First-principles data

Calculations on ordered FeSe0.5Te0.5 [Pmmn, No. 59] (-2.4% uniaxial strain along [001]) with GGA-PBEsol yield a longest Se–neighbour distance in the first coordination sphere of 2.502 Å and an average strain perpendicular to the loading direction of 0.598 %.

With TPSS, we obtain for WNb3O8 [C2/m, No. 12] (+1.5% uniaxial strain along [010]) (remark: doubtful: the average over energy may be far from the value at the Fermi level itself, and can even change the other way) an average DOS within approximately ±0.4 eV of the Fermi level of 0.462 states/eV per atom.

Calculations on Al2ScYO6 [I-42m, No. 121] with r²SCAN yield a V/N of 10 Å^3/atom.

Calculations on SnPb2Se3 [P-3m1, No. 164] (at 2 GPa) with PET-OMAD-S (machine-learned potential) (remark: without LO-TO splitting) yield a highest optical phonon frequency at Γ of 150 1/cm.